First-principles data

* Bi₂Fe (I4/mcm), moments aligned ↑↑↓↓: rev-vdW-DF2 (remark: doubtful) energy relative to the parallel start 106.4 meV per Fe atom
* Au2HgSiS2Se2 (Fmm2): HSE calculated smallest direct gap 0.476 eV, hole mass (harmonic mean over directions) 0.180 m_e
* Cs3K3Bi2 (P3m1): PET-OMAD-S (machine-learned potential) bulk modulus 10 GPa
* CdSiSbAs (I2₁2₁2₁): GLLB-SC calculated band gap 0.54 eV